DFT results

Within r²SCAN, Cu impurity at the Sigma 11 (113) symmetric tilt boundary about [1-10] in fcc Rh (substituting for Rh 2.3 Å from the boundary plane, one solute atom per 0.84 nm²) (remark: this method missed its lab check) is found to have a ΔE_seg (bulk Rh substitutional reference, negative = exothermic segregation) of 0.00 eV.